Computed values

r2SCAN run on Al4 Ca1 Fe1 in #51 finished: work of adhesion to MgO(001) by r2SCAN = 0.33 J/m²
r2SCAN run on Hf4AgZn in P4/mmm, partner: MgO(001), face: (1 0 0) finished: work of adhesion to MgO(001) by r2SCAN = 0.95 J/m²
r2SCAN run on Fe2 Pb1 Sc6 in #71 finished: work of adhesion to MgO(001) by r2SCAN = 0.78 J/m², energy of the interface with MgO(001) by r2SCAN = 1.54 J/m², wetting ratio with MgO(001) by r2SCAN = 0.32
r2SCAN run on Pt1 Sn3 Sr3 in #44, partner: MgO(001) finished: work of adhesion to MgO(001) by r2SCAN = 0.22 J/m², wetting ratio with MgO(001) by r2SCAN = 0.29
r2SCAN run on As3 Bi1 Ga4 in #215 finished: work of adhesion to MgO(001) by r2SCAN = 0.11 J/m², wetting ratio with MgO(001) by r2SCAN = 0.11
r2SCAN run on B19 WIr finished: work of adhesion to MgO(001) by r2SCAN = 0.48 J/m², energy of the interface with MgO(001) by r2SCAN = 3.30 J/m², wetting ratio with MgO(001) by r2SCAN = 0.09
r2SCAN run on Co1 Y3 in #62 finished: work of adhesion to MgO(001) by r2SCAN = 0.66 J/m², energy of the interface with MgO(001) by r2SCAN = 1.44 J/m², wetting ratio with MgO(001) by r2SCAN = 0.33
r2SCAN run on Cr3Si-type Nb₃Sb finished: work of adhesion to MgO(001) by r2SCAN = 1.20 J/m², wetting ratio with MgO(001) by r2SCAN = 0.29
r2SCAN run on LaAlGe (lanthanum aluminum germanide) in #109, partner: MgO(001), face: (0 0 1) finished: work of adhesion to MgO(001) by r2SCAN = 0.88 J/m²
r2SCAN run on RhSi (rhodium monosilicide) in #14 finished: work of adhesion to MgO(001) by r2SCAN = 0.47 J/m²
r2SCAN run on Nb5 Sb4 in #87 finished: work of adhesion to MgO(001) by r2SCAN = 0.17 J/m², energy of the interface with MgO(001) by r2SCAN = 1.66 J/m², wetting ratio with MgO(001) by r2SCAN = 0.11
r2SCAN run on FeSn₂ (iron distannide) in #140 finished: work of adhesion to MgO(001) by r2SCAN = 0.27 J/m², energy of the interface with MgO(001) by r2SCAN = 1.72 J/m², wetting ratio with MgO(001) by r2SCAN = 0.15
r2SCAN run on Be1 Ni9 Ta2 in #123, partner: MgO(001), face: (0 0 1) finished: work of adhesion to MgO(001) by r2SCAN = 1.02 J/m²
r2SCAN run on Ru1 Ta1 in #123, partner: MgO(001) finished: work of adhesion to MgO(001) by r2SCAN = 2.08 J/m², wetting ratio with MgO(001) by r2SCAN = 0.34
r2SCAN run on θ-triiron carbide finished: work of adhesion to MgO(001) by r2SCAN = 1.00 J/m², energy of the interface with MgO(001) by r2SCAN = 2.40 J/m², wetting ratio with MgO(001) by r2SCAN = 0.22
r2SCAN run on Nb12 Sb1 Sn3 in #47 finished: work of adhesion to MgO(001) by r2SCAN = 0.52 J/m², wetting ratio with MgO(001) by r2SCAN = 0.12